Formula, Case, Functional, Remark, Common logarithm of the rate constant in s⁻¹ for the adsorbed reactant to cross the barrier at 800 °C, Common logarithm of the rate constant in s⁻¹ for the adsorbed reactant to cross the barrier at 1000 °C
otherwise H-covered Si(110), "reaction GeH3CH3(g) → GeH2CH3* + H* (dissociative adsorption) at two bonded surface atoms (bare Si and bare Si), 1.25 nm² cell", transition-state theory on HSE06-D3(BJ)//r²SCAN+rVV10, r2SCAN+rVV10 missed its lab check on barriers, 10.6, 10.9